DFT results

Compound; Space group; System; Theory; Remark; Ionization energy [eV]
Gd2ReO5; P4/n; (111) surface; r²SCAN; -; 5.0
(010) CuGaSeS surface; Cc; -; r²SCAN; -; 5.4
Sc2O2S; P-3m1; (01-11) surface; r²SCAN; -; 5.5
(001) LiScO2 surface; I4_1/amd; -; r²SCAN; -; 5.0
(11-23) Ba2Zr7O16 surface; R-3; -; r²SCAN; -; 6.2
(10-1) CaMg2F6 surface; C2/m; -; r²SCAN; -; 8.7
(110) β-HfMo2O8 surface; -; -; r²SCAN; -; 9.2
(10-14) NaDyS2 surface; R-3m; -; r²SCAN+rVV10; 4f levels left out; 5.4
(11-20) MgZnTeSe surface; P3m1; -; r²SCAN; -; 5.7
SrGd2O4; Pnma; (001) surface; r²SCAN; -; 5.1
RbY(SeO3)2; Pnma; (101) surface; r²SCAN; -; 5.2
(0001) Y2GeI2 surface; R-3m; -; r²SCAN+rVV10; -; 4.7
(110) HgCd2Se2S surface; Cmc2_1; -; r²SCAN+rVV10; -; 6.0
Bi2O2(TeO3); Aem2; (100) surface plane; r²SCAN; -; 5.7
(0001) ErCu3S3 surface; R-3; -; r²SCAN; 4f levels left out; 4.4
(100) BeHgSi2As4 surface; I-4; -; r²SCAN; -; 5.1
(10-1) monoclinic Li2ZrO3 surface; -; -; r²SCAN; -; 5.3
(0001) rhombohedral Al4C3 surface; -; -; r²SCAN+rVV10; -; 4.2
(11-20) MgZnSeS surface; P3m1; -; r²SCAN; -; 6.2
(010) orthorhombic K3SbS4 surface; -; -; r²SCAN+rVV10; -; 4.5
(0001) TlBiSe2 surface; R-3m; -; r²SCAN+rVV10; -; 4.3
TlScMo2O8; P-3m1; (0001) surface; r²SCAN+rVV10; -; 7.5
(310) Sm3Au3Bi4 surface; I-43d; -; r²SCAN; 4f levels left out; 3.9
(110) Tm3Au3Sb4 surface; I-43d; -; r²SCAN; 4f levels left out; 4.6